Computed values

Crystal & Case & Method & Remark & ¹⁹⁹Hg hyperfine tensor eigenvalue of smallest absolute value [MHz] & ¹⁹⁹Hg hyperfine tensor eigenvalue of intermediate absolute value [MHz] & Largest-magnitude principal value of the ¹⁹⁹Hg hyperfine tensor [MHz] \\
\hline
β-silicon nitride & Hg substitutional on Si, charge +1, spin 3/2, about C1 symmetry, nucleus: Hg with 4 N at 2.04 to 2.15 Å, part of the defect, 2.13 Å from the atom with the most spin & HSE & the ground state is unsure; the isotropic part lacks core polarization & -444 & -485 & -513 \\